Calculations on N on the O site neighboring Ta on the Zr site in monoclinic zirconium(IV) oxide [No. 14] (charge -1, spin 1/2, on the O site with 4 Zr at a mean 2.21 Å, about C1 symmetry, nucleus: N with 1 Ta at 2.11 Å and 3 Zr at 2.12 to 2.19 Å, part of the defect, 2.11 Å from the atom with the most spin) with r2SCAN on HSE06 geometries yield a ¹⁴N quadrupole coupling constant e²qQ/h of 0.68 MHz and a Voronoi spin population of the atom of 0.028 electrons.
Calculations on Y on Al's site next to Zn on Al's site in α-Al2O3 [R-3c] (charge +1, spin 1, about C1 symmetry) with DFT-HSE06 yield a N↑ − N↓ summed over all Al atoms of -0.04 electrons, a N↑ − N↓ summed over all O atoms of 2.01 electrons, a N↑ − N↓ summed over all Y atoms of 0.01 electrons and a N↑ − N↓ summed over all Zn atoms of 0.02 electrons.
With HSE06 on r2SCAN+rVV10 geometries, we obtain for t-Hf0.5Zr0.5O2:Sr (P42/nmc) with 3.12% Sr on the cation sublattice and 1.56% charge-compensating V_O on the O sublattice (εxx = εyy = +3% referred to the polar phase's (111) plane, this phase's own lowest-energy orientation, one SQS realization, Zr16Hf15SrO63) (remark: the same calculation in r2SCAN+rVV10 missed its lab check; the tetragonal cell is distorted, and is tetragonal only on average) an energy above the polar Pca2_1 film of -2.7 meV per formula unit.
With r2SCAN+rVV10, we obtain for polar orthorhombic Hf0.5Zr0.5O2 (S.G. 29, Pca21), 3.12% O site vacancies, uncompensated (εxx = εyy = 0% referred to the polar phase's (111) plane, this phase's own lowest-energy orientation, one SQS realization, Hf16Zr16O62) a mean Bader net atomic charge on hafnium of 2.71 e, a mean Bader net atomic charge on zirconium of 2.55 e and a mean Bader net atomic charge on oxygen of -1.36 e.
Calculations on TaBr(ad) → Ta(ad) + Br(ad) on the Si-terminated TaSi2(10-12) slab pre-dosed with 3.9 Cl per nm² (cell cross-section 1.53 nm^2) with harmonic transition-state theory on r2SCAN+rVV10//rev-vdW-DF2 (remark: the same calculation in rev-vdW-DF2 missed its lab check on clean surfaces' barriers; the layer rearranges into a higher form than its reference, and a lower one may exist; only an estimate, as no saddle converged) yield a log₁₀ of the forward rate constant kf (s⁻¹) at 200 °C of -10.6, a log₁₀ of the forward rate constant kf (s⁻¹) at 300 °C of -6.6 and a log₁₀ of the forward rate constant kf (s⁻¹) at 400 °C of -3.8.
With rev-vdW-DF2//r2SCAN+rVV10, we obtain for the etch step (*Ge)2(*GeH)Ge(OH) + H2O(g) → (*Ge)2Ge(OH)2 + *GeH2 (H2O breaking the Ge-Ge dimer bond) on Ge(100)-(2×1), with one H on each dimer atom (1.28 nm² cell) (remark: r2SCAN+rVV10 missed its lab check on barriers) a ΔE‡ relative to the adsorbed reactants of 1.13 eV, a transition-state energy relative to the separated reactants of 0.66 eV and a backward barrier of 0.82 eV.
Calculations on a C atom (bonded to 3 H and C; one of 2 alike) of intact adsorbed AlMe2(OiPr) on bare (0001) face of beta-Si3N4 (surface coverage 0.67 nm⁻²) with PBEsol ΔSCF on r2SCAN+rVV10 geometries (remark: its lab check passed, but had no case like this; the surface is metastable, as it has a lower form; at best metastable, as a reacted form is lower) yield a BE(C 1s) relative to E_vac of the surface prior to adsorption (single-line experimental calibration) of 291.04 eV.
Calculations on the gas-phase reaction Ir(hfac)(CO)2 + CH3OH → IrH(CH3O)(hfac)(CO)2 (hfac: hexafluoroacetylacetonate) with transition-state theory with Eckart tunneling on PBE0-D3(BJ)//ωB97X-D3(BJ) (remark: the same calculation in ωB97M-V missed its lab check on rates; may be far slower at low pressure) yield a log10(k∞/cm³ molecule⁻¹ s⁻¹) at 100 °C of -35.3, a log10(k∞/cm³ molecule⁻¹ s⁻¹) at 200 °C of -31.0, a log10(k∞/cm³ molecule⁻¹ s⁻¹) at 300 °C of -28.1 and a log10(k∞/cm³ molecule⁻¹ s⁻¹) at 400 °C of -26.0.